Calculated properties

PET-OMat-S (machine-learned potential) predicts that MgZrNi4 [F-43m] has a longitudinal speed of sound in a polycrystal of 5.894 km/s, a transverse speed of sound in a polycrystal of 3.240 km/s and an elastic Debye temperature of 453.0 K.

r2SCAN gives Cu6Zn2N [P4/mmm] a volume of 12 Å³/atom.

PET-OMAD-S+D3(BJ) (machine-learned potential) gives Mg3AlGaSe6 [R3m] (+1.5% uniaxial strain along [1-100]) a lowest optical phonon at the zone centre (negative if imaginary) of 16.25 cm⁻¹.

WC gives Be3CdTe4 [P-43m] (on the lattice of Be3ZnTe4) a lowest optical phonon at the zone centre (negative if imaginary) of 58.65 cm⁻¹.

LDA gives SrCaSi [P4_2/mmc] a lowest optical phonon at the zone centre (negative if imaginary) of 42.31 cm⁻¹.

vdW-DF2 predicts that YBS3 [C2/m] (+0.75% biaxial strain in the (001) plane) has a volume of 20 Å³/atom.

PET-OMAD-S (machine-learned potential) predicts that TaHfRu6 [P4/mmm] has a shear modulus (Hill average) of 95.52 GPa, a Young's modulus (Hill average) of 255.5 GPa, an elastic constant C11 of 343.6 GPa, an elastic constant C12 of 225.0 GPa, an elastic constant C13 of 218.7 GPa and an elastic constant C33 of 346.8 GPa.

MACE-MPA-0 (machine-learned potential) gives K2NaRhH6 [P-3m1] an elastic constant C44 of 3.19 GPa, a Poisson's ratio (Hill average) of 0.267, a longitudinal speed of sound in a polycrystal of 3.359 km/s, a transverse speed of sound in a polycrystal of 1.893 km/s and an elastic Debye temperature of 246.0 K.